DFT results

compound	space group	method	result
Sc4Ru2CuZn	R-3m, no. 166	r²SCAN	ρλ figure of merit along the worst transport axis 11.9 ×10⁻¹⁶ Ω m²
Ti4SiPN2	P-6m2, no. 187	r²SCAN	volume per atom 12 A^3/atom
C6H18FeHgN4S5Sb2	P-1, no. 2	r2SCAN+rVV10	single-crystal elastic constant C24 -2.8 GPa; single-crystal elastic constant C25 0.1 GPa; single-crystal elastic constant C26 -4.5 GPa; single-crystal elastic constant C34 0.8 GPa; single-crystal elastic constant C35 0.3 GPa; single-crystal elastic constant C36 2.0 GPa
La5Zr3N8	R-3m	r²SCAN	CIELAB lightness L* 46; color coordinate a* -6; CIELAB b* -14; colour coordinate C* (CIELAB) 15